Ta₃Ti₂W₃ (#71), uniaxial strain ε = +1.6% along [001] by PBEsol → calculated Eg 0.0 eV
CuS₂O₇ (#2) by LDA+U → calculated Eg 1.4 eV
TaPd2Au (I4/mmm), on the lattice of TaPd2Cu by PBEsol+DMFT → calculated Eg 0.0 eV
Cs2RbFeF6 (I4/m), spins alternating (001) planes by PBEsol (remark: doubtful) → calculated Eg 1.7 eV
SnMo₂S₅Te (#156) by PBEsol+SOC → calculated Eg 0.0 eV
ScPt₃Ge (#99), cell parameters taken from YPt₃Ge by optB88-vdW → calculated Eg 0.0 eV
Ca2MgRhO6 (R-3), -3.6% biaxial strain in the (0001) plane, other dimensions held by r2SCAN (remark: not the ground state) → calculated Eg 0.0 eV
ReO3-type aluminum trifluoride by PBE0 → calculated Eg 10.8 eV [measured: AlF3 (R-3c): band gap 11.0 eV (approximate value)]